First-principles data

When Ba2SrZr3O9 in Pm (on the lattice of Ba2SrTi3O9) is calculated with PBEsol, the mean distance to the nearest neighbour is 2.113 Å and the mean distance from the Zr site to its 6 nearest neighbours is 1.983 Å.

When W5Mo7 in P2/m is calculated with EAM (force field), the shear modulus (Hill average) is 137.4 GPa, the Young's modulus (Hill average) is 356.5 GPa, the Poisson's ratio (Hill average) is 0.297, the longitudinal speed of sound in a polycrystal is 5.850 km/s, the transverse speed of sound in a polycrystal is 3.142 km/s and the elastic Debye temperature is 416.1 K.

We ran PBEsol on SnGe2SiSe8 in P-4 (+0.5% isotropic strain within the (100) plane) and found that its energy relative to the unstrained cell is 0.166 meV/atom and its mean in-plane stress, positive in tension is 0.230 GPa.

We ran r²SCAN+D3(BJ) on IrGe in P21/c (on the lattice of IrSi) and found that its density of states within about 0.2 eV of the Fermi level is 0.110 states/eV per atom.

When NiIrFeV in Pmmm is calculated with PBEsol (remark: doubtful), the volume is 12 Å³ per atom.

When Mg3CdPbSeTe4 in Cm (on the lattice of Mg3CdHgSeTe4) is calculated with HSE06, the calculated smallest direct gap is 2.339 eV.

When WLiNaO4 in I-4 (in the unit cell of NaLiCrO4) is calculated with HSE06, the mean distance to the nearest neighbour is 1.868 Å and the mean distance from the W site to its 4 nearest neighbours is 1.775 Å.

When Zn5Hg3S6Te2 in P3m1 (+0.5% [0001] uniaxial strain) is calculated with r2SCAN (remark: doubtful: the gap is so narrow that the bands may be crossed or inverted), the calculated band gap is 0.1 eV.

We ran PBEsol on AgPt7 in Fm-3m and found that its bulk modulus is 266 GPa.

When Zn2GeSiN4 in I-42m is calculated with B3PW91, the calculated smallest direct gap is 3.602 eV.

We ran HSE12 on MnFe in Pmma and found that its calculated band gap is 0.0 eV.

When Al4InAsSb4 in I-4 (at 1 GPa) is calculated with BLYP+D3, the volume is 30 Å³ per atom.

We ran PBEsol on Ti2W2Co2NiPt in Cmmm (+0.5% biaxial strain in the (001) plane) and found that its volume is 13 Å³ per atom.

When NiFeCu2Co6 in Amm2 is calculated with EAM (force field), the bulk modulus is 157 GPa.

We ran PBEsol on gamma-Mg2GeO4 (at 5 GPa) (remark: doubtful) and found that its hole mass (harmonic mean over directions) is 0.900 m_e.

We ran HSE06 on HfZnO3 in I4/mcm and found that its calculated smallest direct gap is 2.157 eV.

We ran r2SCAN on ZnAgCr4Se8 in F-43m and found that its elastic constant C44 is 24.50 GPa, its largest spin moment on one atom is 3.028 μB, its Poisson's ratio (Hill average) is 0.367, its longitudinal speed of sound in a polycrystal is 4.301 km/s, its transverse speed of sound in a polycrystal is 1.974 km/s and its elastic Debye temperature is 238.8 K.

We ran r2SCAN on Tl in Im-3m and found that its bulk modulus is 32 GPa. In experiments on Tl (P63/mmc), the bulk modulus is 35.9 GPa (298 K, isothermal).

We ran MS-B86bl on PtSnO4 in P2/m and found that its volume is 12 Å³ per atom.

When MgB2Se4 in I4/m is calculated with LDA, the volume is 19 Å³ per atom.

When In2Sc2La2O in I4/mmm is calculated with HSE06 (remark: doubtful: the average over energy may be far from the value at the Fermi level itself, and can even change the other way), the density of states within about 0.2 eV of the Fermi level is 0.203 states/eV per atom.

When Sc2HfZr3Zn6 in I4mm (+1% biaxial strain in the (001) plane) is calculated with r2SCAN, the volume is 18 Å³ per atom.

We ran PBEsol on BiScPb2O6 in Fm-3m (remark: without LO-TO splitting) and found that its top optical phonon is 753 cm⁻¹.

We ran PET-OMat-S+D3(BJ) (machine-learned potential) on chalcopyrite AlAgS2 (-2% isotropic strain within the (100) plane) and found that its energy relative to the unstrained cell is 3.227 meV/atom and its mean in-plane stress, positive in tension is -1.249 GPa.